Simulation summary

Ba2ZrTiO6 (No. 123) / rSCAN (remark: doubtful: it includes the strain energy of another functional's geometry) / ΔEf: -3.5 eV atom⁻¹
AgO4I (No. 121) / PBE0 / calculated highest occupied to lowest unoccupied eigenvalue gap: 2.445 eV
CdCl2 (No. 115), sheet, 5L / PBE+D3 / ionization potential: 7.8 eV
FePt2Ni (No. 123), palladium dopant on a nickel site, 1 out of 8 / LDA (remark: not the ground state) / cell parameter a: 3.787 Å / unit-cell edge length c: 3.618 Å / mean distance between the dopant and its 12 nearest neighbours: 2.676 Å / lattice volume change on a per-atom basis: 1.045 %